Simulation summary

- diamond cubic Si (space group Fd-3m), Ga on Si's site next to interstitial H, charge 0, Cs symmetry, local vibrational mode: the highest of 2, mainly a stretch of Si-H: HSE06 at r2SCAN's lattice (remark: rough, as the stretch pulls hard on its neighbours) harmonic vibrational frequency (64-site supercell, single k-point) 2217 1/cm